Computed values

1. Si2CN4 [Aea2], Si-site W: r2SCAN meta-GGA QTAIM charge of the W atom with the defect in the +2 charge state 2.66 e, QTAIM charge of the W atom with the defect in the +1 charge state 2.40 e, QTAIM charge of the W atom with the defect in the 0 charge state 2.12 e, QTAIM charge of the W atom with the defect in the -2 charge state 2.00 e, QTAIM charge of the W atom with the defect in the -3 charge state 1.54 e, QTAIM charge of the W atom with the defect in the -4 charge state 1.26 e
2. amorphous InGaZnO4 surface carrying 6.9 × 10¹⁴ OH/cm², band of the rock of CH3 bonded to Si (the higher in wavenumber of 2 such; 2 modes per cell) at the reacting site after the step O-H* + O-SiMe2(NMe2)* → (O)2SiMe2* + HNMe2 (earlier: SiMe2(NMe2)2 binds at O-H and loses NMe2 as HNMe2), slab model with a cell area of 1.2 nm²: r2SCAN+rVV10 (remark: one small patch, and a learned potential made the glass; the product may have lower forms) contribution of the assigned motion to the band 79 %
3. a free-standing (101) film of 6 cation layers cut from anatase (I41/amd) TiO2, 2×1 cell, bare, doped with 1 Be for Ti and 1 O vacancy per 39 Å² cell, dopants in the second cation layer: r2SCAN+rVV10 (remark: not checked against measurements; the k-mesh can miss a band edge) ionisation potential of the dopant-side surface 7.96 eV, ionization potential on the side away from the dopants 7.38 eV, E_vac − E_CBM at the surface near the dopants 5.59 eV, EEA at the face opposite the dopant side 5.01 eV, computed band gap (counting any surface states) 2.36 eV
4. rutile TiO2, Ti-site Re: r2SCAN with HSE06 band edges E_ZPL (hole capture, initial charge +2) 1.92 eV, relaxation energy E_rel (hole capture, initial charge +2) 0.84 eV, mean phonon energy of the q → q + 1 hole-capture transition with q = +2 76 meV, Huang–Rhys factor S (lower bound, hole capture, q = +2) 11.1, classical energy barrier for hole capture by multiphonon emission at charge +2 0.34 eV, luminescence band width at 300 K for capture of a hole by the defect with charge +2 0.63 eV
5. hydroxylated hexagonal La2O3(0001), with 10.0 OH per nm², C atom (in C4H10AlO; bonded to 3 H and Al) of the adsorbed product of the step O-H* + AlMe2(OiPr) → O-AlMe(OiPr)* + CH4, coverage 0.83 per nm²: r2SCAN on r2SCAN+rVV10 geometries (remark: one of several forms of this termination; the surface is metastable, as it has a lower form; the product may have lower forms) Bader charge on C in the ground state -0.70 e
6. the gas-phase ligand exchange ZrCl4 + Ga(CH3)3 → Zr(CH3)Cl3 + Ga(CH3)2Cl: r2SCAN-D4//ωB97X-D3(BJ) (remark: not checked against measurements) heat of reaction ΔH at 298 K 35.2 kJ mol⁻¹
7. bare NiSi (010) substrate (Pnma axes, b < a, c), O atom (bonded to C, and to Si of the surface) of intact adsorbed Cr(CO)6, adsorbate coverage of 0.89 per nm²: RPBE ΔSCF on r2SCAN+rVV10 geometries (remark: not checked against measurements; the thin slab distorts; the surface is metastable, as it has a lower form; at best metastable, as a reacted form is lower) BE(O 1s) + Φ(adsorbate-free surface) − BE(O 1s, O bonded to C in Cr(CO)6 gas) -3.85 eV
8. clean GaAs(110) slab, F atom (in FN; bonded to N) of reacted NF3 (split into FN (on As and Ga) and 2 × F (on Ga)), adsorbate coverage of 0.74 per nm²: r2SCAN+rVV10 (remark: other products may be lower) interatomic distance between bonded F and N atoms 1.41 Å, vertical offset Δz from the highest non-H atom of the pre-adsorption surface 1.8 Å
9. polar Pca2_1 ZrO2(001) slab between the N faces of two WN(0001) electrodes shorted together, 8-cation-layer monodomain film, abrupt interfaces, NiAs-type WN electrodes strained to match, cubic fluorite as the polarization reference: PBEsol with a finer k-mesh on r2SCAN+rVV10 geometries (remark: the same calculation in r2SCAN+rVV10 missed its lab check; the electrode is strained by up to 6.8%; an electrode reconstructed; includes any change in the interface's bonding) ΔΦB for electrons (P away from electrode − P toward electrode) -1.96 eV
10. o-Hf0.5Zr0.5O2 (Pca2_1) anion-codoped with N (1.56% of the anion sites) and F (1.56% of the anion sites), unstressed, a single quasi-random Hf16Zr16O62NF supercell, uniform P reversal in which polar and spacer layers trade places: DFT (PBEsol) (remark: the same calculation in r2SCAN+rVV10 missed its lab check; another path to the same state is lower; real films switch at far lower fields) intrinsic coercive field for forward switching, from the steepest slope of the energy path 17.5 MV/cm, intrinsic coercive field for backward switching, from the steepest slope of the energy path 13.5 MV/cm
11. Cu at the Σ3(112)[1-10] symmetric tilt GB in fcc Rh, 1.41 solutes per nm² of boundary: DFT (PBEsol) (remark: the same calculation in r2SCAN missed its lab check) segregation energy at the most stable site, relative to the most stable site in bulk Rh (negative = bound) -0.17 eV
12. gaseous MgCp(OtBu), name: (tert-butoxo)(cyclopentadienyl)magnesium: ωB97M-V//ωB97X-D3(BJ) (remark: not checked against measurements; the ion is at best metastable) adiabatic electron affinity (AEA) -0.04 eV, anion VDE 0.68 eV
13. Hf0.5Zr0.5O2, polar orthorhombic phase (Pca21), εxx = εyy = -3% referred to the polar phase's (011) plane, this phase's own lowest-energy orientation, one SQS realization, Hf16Zr16O64: r2SCAN+rVV10 (remark: not checked against measurements) ΔE relative to the polar Pca2_1 film 0.0 meV per formula unit
14. Si, In–Cr defect pair (In_Si–Cr_i), charge 0, spin 5/2, about C3v symmetry, nucleus: Si with 4 Si at 2.35 to 2.36 Å, 4.5 Å from the atom with the most spin, mean of 3 alike: HSE06 hybrid DFT (remark: the isotropic part lacks core polarization) ²⁹Si HFC Axx (principal value of smallest magnitude) -2.16 MHz, median-magnitude eigenvalue of A(²⁹Si) -2.28 MHz, largest-magnitude principal value of the ²⁹Si hyperfine tensor -2.76 MHz
15. B-O bond cleavage in the borosilicate glass cluster model B(OH)F-OSi(OH)3 by HF together with H3PO4 in aqueous solution, associative reaction path, 1 M etchant as a preformed complex, 3 added explicit waters: ωB97M-V/SMD//B3LYP-D4 (remark: this method missed its lab check; rough, as its top isn't a saddle) Gibbs energy of activation at 25 °C taken as the largest increase from the reactants or any preceding minimum 47.7 kJ mol⁻¹, log₁₀(k_TST/s⁻¹) per bond (25 °C, [preassociated etchant] = 1 M) 4.4
16. (Mg, Si)-codoped w-GaN with Mg on 8.33% and Si on 8.33% of cation sites, (0001) thin film under +2% biaxial strain, one quasirandom Ga40Mg4Si4N48 supercell: DFT-LDA (remark: not checked against measurements) static dielectric constant perpendicular to c at fixed strain 10.49, static dielectric tensor component ε33 at fixed strain 11.09
17. amorphous InGaZnO_x (In/Ga/Zn molar ratio 2/1/2), O atom (bonded to 1 In, 1 Ga and 1 Zn; 3.41 Å from the defect) at an O vacancy with one H 2.2 Å away (charge -1; as H on metal; the missing O was bonded to 1 In and 3 Zn; the metals nearest to the vacant site are Zn at 1.5 Å, In at 1.9 Å, Zn at 2.4 Å, Zn at 2.5 Å and Zn at 3.7 Å): LAK on r2SCAN geometries (remark: such values missed their lab check; a learned potential made the glass; metals trap two of the electrons, and in HSE06 such forms are almost never as stable as charge +1) ¹⁷O quadrupole coupling constant (C_Q) 4.90 MHz
18. amorphous InGaZnO_x (In/Ga/Zn molar ratio 1/1/4), O atom (bonded to 1 In, 2 Ga and 1 Zn at 1.89 to 2.31 Å), defect-free quenched configuration #5: LAK on r2SCAN geometries (remark: such values missed their lab check; a learned potential made the glass; the sign means little, as η is near 1) ¹⁷O quadrupole coupling constant (C_Q) 1.49 MHz
19. OH adsorbed on Mo(110) precovered with 1.1 PhMe per nm², periodic surface cell of 1.75 square nanometres: RPBE//rev-vdW-DF2 (remark: the same calculation in rev-vdW-DF2 missed its lab check on clean surfaces; the clean surface's cell may differ in width) coverage-induced change in adsorption energy from the clean surface (positive if weaker) 0.06 eV
20. Ga2O3 in the amorphous phase, O atom (neighbours Ga at 1.81 Å (which has 4 O), Ga at 1.84 Å (4 O), Ga at 2.16 Å (5 O)), defect-free, melt-quenched sample 7, broadened by 1 eV, energy scale aligned to the experimental peak of ZnO: r2SCAN with a full core hole (remark: not checked against measurements; a learned potential made the glass) O K-edge absorption intensity at the top of peak 1 of 3 (as a cross section) 1.05 Mb, O K-edge XAS peak cross-section (peak 2 of 3) 0.89 Mb, O K-edge XAS peak height (absolute cross section, 3rd of 3 peaks) 0.45 Mb
21. layer of (100)-oriented o-Hf0.5Zr0.5O2 with an amorphous SiO2 underlayer, Si atom (bonded to 4 O at 1.58 to 1.69 Å; 2.6 Å from the defect's centre; 0.9 Å into the amorphous SiO2 from the interface) at an O vacancy (charge +2; 0.4 Å into the orthorhombic Hf0.5Zr0.5O2 from the interface) in a stack: PBEsol ΔSCF on HSE06 geometries (remark: atoms' shifts narrowly missed their lab check; one small model of the interface; the alloy is an ordered stand-in; the frozen core made Si's shifts 12% too large in test molecules) core-level shift (CLS) of Si 2p from its mean binding energy inside the pristine (defect-free) amorphous SiO2 0.55 eV, initial-state contribution to the Si 2p core-level shift relative to the mean line position inside defect-free amorphous SiO2 0.97 eV, Si 2p final-state shift, referenced to the mean peak position in the interior of the pristine amorphous SiO2 -0.42 eV
22. H-containing amorphous SiOCN (11 at.% H, simulated as Si40O40N18C10H14), reaction Si-N + CH3OH → Si-OCH3 + H-N of one molecule with one Si-N bond, minimum over the sampled bonds of this type: rev-vdW-DF2 on r2SCAN+rVV10 geometries (remark: the same calculation in r2SCAN+rVV10 missed its lab check on reaction energies; the glass is a bond-switching model) reaction energy relative to the gas-phase molecule and the pristine glass (negative = exothermic) -1.23 eV
23. an O vacancy with added H near the interface of amorphous SiO2 on monolayer MoS2, 1.8 Å into the amorphous SiO2 from interface 1: TASK (remark: one site in one model; includes a wider rearrangement of the stack; the same calculation in HSE06 missed its lab check) Fermi level at the +1/0 charge-state crossover, relative to the monolayer MoS2 VBM 1.44 eV
24. 4H polytype of SiC (P6₃mc) in which nitrogen occupies 0.781% of the silicon sites (3.8×10²⁰ dopants per cm³), periodic array of neutral dopants, site beside 4 C (quasi-cubic), at the undoped r2SCAN lattice, second-lowest competing form, moved to the site beside 4 C (hexagonal), site symmetry 3m: r2SCAN meta-GGA (remark: not checked against measurements) energy relative to the preferred form with site symmetry m 0.05 eV, mean NN distance dNN of N 1.809 Å, minimum nearest-neighbor bond length d_min of N 1.602 Å, max. N NN distance 2.430 Å, displacement Δr of N relative to the host lattice site 0.34 Å, total moment μ_tot per dopant 1 μB